We ran r²SCAN on AgNaN2O6 [No. 148] and found that its energy of mixing from NaNO3 and AgNO3 in the R-3c structure is -1.703 meV/atom.